Computed values

formula  space group  case  theory  remark  result
diamond cubic elemental silicon  #227  O-H pair (O_i–H_i), charge +1, atom: O with 2 Si at 1.61 to 1.66 Å, part of the defect  PBEsol ΔSCF on r2SCAN geometries  such values missed their lab check; one k-point can split like atoms by about 0.3 eV  O 1s core-level binding energy shift relative to interstitial O in charge state 0 0.70 eV
a-In–Ga–Zn–O with cation ratio In:Ga:Zn = 4:2:3  -  O atom (of a hydroxyl; neighbours Ga at 1.84 Å (which has 4 O), Zn at 1.93 Å (4 O); H at 1.039 Å; 1.04 Å from the defect) at interstitial H (charge -1; as a hydroxyl; nearest metals Ga at 2.2 Å, Zn at 2.2 Å, Ga at 2.5 Å, Zn at 2.6 Å and In at 3.1 Å)  r2SCAN ΔSCF  a learned potential made the glass; metals trap two of the electrons, and in HSE06 such forms are almost never as stable as charge +1; includes a lasting rearrangement of the glass; without the cell's charged background, about 0.2 eV higher per unit of positive charge  O 1s chemical shift in binding energy, referenced to the average of all O sites in the defect-free film 0.53 eV
Ru(0001) surface with a 1/4 ML p(2×2) oxygen adlayer in hcp hollow sites  -  O atom (in Cl3OW; bonded to W) of reacted WOCl4 (split into Cl3OW (on O and Ru) and Cl (on Ru)), surface concentration Γ = 0.99 nm⁻²  r2SCAN ΔSCF on r2SCAN+rVV10 geometries  not checked against measurements; other products may be lower  O 1s binding energy shift relative to O bonded to W in gas-phase WOCl4 (work function of the adsorbate-free surface added) -3.57 eV; initial-state component of the O 1s binding energy shift with respect to O bound to W in gaseous WOCl4, vacuum-referenced by adding the adsorbate-free surface's work function -0.98 eV; O 1s core-level shift minus its initial-state part, both relative to O bonded to W in gas-phase WOCl4 and with the adsorbate-free surface work function added -2.59 eV
amorphous In2O3 capped with amorphous HfO2  -  O atom (bonded to 4 In at 2.13 to 2.34 Å; 1.0 Å into the amorphous In2O3 from the interface) in a stack  r2SCAN ΔSCF on HSE06 geometries  atoms' shifts narrowly missed their lab check; one small model of the interface  core-level shift (CLS) of O 1s from its mean binding energy at interior sites of the amorphous In2O3 0.00 eV
amorphous SiO2 with an orthorhombic Hf0.5Zr0.5O2(100) overlayer  -  O atom (bonded to 3 Si at 1.80 to 1.86 Å; 4.7 Å from the defect's centre; 4.7 Å into the amorphous SiO2 from the interface) at an O vacancy (charge +2; 4.6 Å into the amorphous SiO2 from the interface) in a stack  HSE06 ΔSCF  atoms' shifts narrowly missed their lab check; one small model of the interface; the alloy is an ordered stand-in; atoms move off their sites; not converged with the cell's size  ΔE_B(O 1s) relative to the same atom in the defect-free system 2.71 eV
pristine p(2×2)-reconstructed Ge(100) with buckled dimers  -  O atom (bonded to 2 Ge of the surface) of reacted N2O (split into N2 (with no bond to the surface) and O (on Ge)), surface concentration Γ = 0.78 nm⁻²  r2SCAN ΔSCF on r2SCAN+rVV10 geometries  not checked against measurements; other products may be lower  ΔBE(O 1s) vs. O bonded to N in N2O(g) -7.05 eV; initial-state contribution to the O 1s core-level shift relative to O bonded to N in gas-phase N2O -2.61 eV; final-state contribution to the O 1s core-level shift relative to O bonded to N in gas-phase N2O -4.44 eV
a-In–Ga–Zn–O with cation ratio In:Ga:Zn = 10:1:1  -  O atom (neighbours Ga at 1.87 Å (which has 4 O), In at 2.11 Å (5 O), In at 2.22 Å (5 O)), melt-quench model no. 1, without defects  HSE06 ΔSCF on r2SCAN geometries  not checked against measurements; a learned potential made the glass  O 1s chemical shift in binding energy, referenced to the average of all O sites in the defect-free film 0.59 eV
adsorbate-free W(110)  -  O atom (bonded to 3 W of the surface; one of 3 alike) of reacted O3 (split into 3 × O (on W)), surface concentration Γ = 0.88 nm⁻²  r2SCAN ΔSCF on r2SCAN+rVV10 geometries  not checked against measurements; other products may be lower  O 1s core-level shift vs. O-bonded O in gaseous O3 (adsorbate-free surface work function added to the binding energy) -6.34 eV; O 1s core-level shift in the initial-state approximation (referenced to O bonded to O in gas-phase O3, with the pre-adsorption work function added) -1.77 eV; core-hole screening component of the O 1s XPS shift relative to O-bonded O in gaseous O3 after adding the work function of the surface without the adsorbate -4.57 eV
amorphous Ga-Zn oxide (Ga:Zn = 1:5)  -  O atom (neighbours Zn at 1.95 Å (which has 4 O), Zn at 1.95 Å (4 O), Ga at 2.08 Å (4 O), Zn at 2.11 Å (5 O); 3.87 Å from the defect) at an O vacancy holding one H (charge -1; as H on metal; the missing O was bonded to 1 Ga and 3 Zn; nearest metals Zn at 1.4 Å, Zn at 1.9 Å, Zn at 2.0 Å, Ga at 2.3 Å and Zn at 3.3 Å)  LAK ΔSCF on r2SCAN geometries  not checked against measurements; a learned potential made the glass; it may ionize in a larger cell; metals trap two of the electrons, and in HSE06 such forms are almost never as stable as charge +1; without the cell's charged background, about 0.2 eV higher per unit of positive charge  O 1s chemical shift in binding energy, referenced to the average of all O sites in the defect-free film -1.20 eV
amorphous Ga-Zn-O with Ga:Zn = 5:1  -  O atom (of those within 4 Å) whose 1s level changes most at an O vacancy (charge +2)  HSE06 ΔSCF on r2SCAN geometries  not checked against measurements; a learned potential made the glass; without the cell's charged background, about 0.2 eV higher per unit of positive charge; some sites include a lasting rearrangement of the glass  mean O 1s binding energy of 7 sites minus that of all O atoms in the defect-free film 0.68 eV; XPS binding-energy shift of O 1s from the oxygen average in the defect-free film (lowest value among 7 sites) -0.24 eV; highest O 1s core-level shift among 7 sites, relative to the mean O 1s binding energy of the defect-free film 1.72 eV
InGaZnO4 in the amorphous state  -  O atom (of a hydroxyl; neighbours Zn at 1.93 Å (which has 4 O), Ga at 1.96 Å (6 O); H at 0.992 Å; 0.99 Å from the defect) at interstitial H (charge -1; as a hydroxyl; nearest metals Zn at 2.2 Å, Ga at 2.2 Å, Ga at 2.6 Å, Zn at 2.8 Å and In at 3.1 Å)  HSE06 ΔSCF on r2SCAN geometries  a learned potential made the glass; metals trap two of the electrons, and in HSE06 such forms are almost never as stable as charge +1; includes a lasting rearrangement of the glass; without the cell's charged background, about 0.2 eV higher per unit of positive charge  O 1s chemical shift in binding energy, referenced to the average of all O sites in the defect-free film 0.58 eV
bare monoclinic HfO2(-111)  -  O atom (in ClMoO2; bonded to Mo, and to Hf of the surface; O-Mo 1.72 Å, O-surface Hf 2.29 Å) of the adsorbed product of the step MoO2Cl2 → MoO2Cl* + Cl*, coverage 0.76 per nm²  HSE06 ΔSCF on r2SCAN+rVV10 geometries  not checked against measurements; the product may have lower forms  ΔBE(O 1s) vs. O bonded to Mo in MoO2Cl2(g) -1.39 eV
amorphous HfO2 on amorphous SiO2  -  O atom (bonded to 3 Hf at 2.05 to 2.29 Å; 2.8 Å from the defect's centre; 1.7 Å into the amorphous HfO2 from the interface) at Ti on Hf's site (charge -3; spin moment 1 μB; at the interface) in a stack  HSE06 ΔSCF  atoms' shifts narrowly missed their lab check; one small model of the interface; the mean of any spin-split line; includes a wider rearrangement of the stack; atoms move off their sites  O 1s binding energy shift relative to the average inside the defect-free amorphous HfO2 -1.05 eV
amorphous SiO2 after drying, with 1.4 free OH/nm² and exposed, strained Si centers  -  O atom (bonded to Ru, and to Si of the surface) of intact adsorbed RuO4, surface concentration Γ = 0.69 nm⁻²  PBEsol ΔSCF on r2SCAN+rVV10 geometries  not checked against measurements; one small patch, and a learned potential made the glass; the surface is metastable, as it has a lower form; less sure, as electrons probably drifted into a level that the hole pulls down  ΔBE(O 1s) vs. O bonded to Ru in RuO4(g) -0.88 eV
a-In–Ga–Zn–O with cation ratio In:Ga:Zn = 5:1:3  -  O atom (of a hydroxyl; neighbours In at 2.09 Å (which has 6 O), In at 2.15 Å (6 O); H at 1.002 Å; 1.0 Å from the defect) at interstitial H (charge +1; as a hydroxyl; nearest metals In at 2.5 Å, In at 2.5 Å, In at 3.0 Å, In at 3.0 Å and In at 3.0 Å)  LAK ΔSCF on r2SCAN geometries  a learned potential made the glass; without the cell's charged background, about 0.2 eV higher per unit of positive charge  O 1s chemical shift in binding energy, referenced to the average of all O sites in the defect-free film 0.90 eV
hexagonal La2O3  P-3m1  Sb on La's site, charge +2, on the O site with 4 La at 2.37 to 2.45 Å, atom: O with 1 Sb at 2.07 Å and 4 La at 2.63 to 2.92 Å, 2.1 Å from the defect  r2SCAN ΔSCF  such values missed their lab check  O 1s core-level shift relative to the same site in the perfect crystal 1.03 eV; O 1s XPS chemical shift vs. the mean of all oxygen sites in the defect-free crystal 0.77 eV; initial-state component of the oxygen 1s XPS chemical shift, referenced to the same crystallographic site in the defect-free host 0.87 eV; final-state contribution to the O 1s core-level shift relative to the same site in the perfect crystal 0.16 eV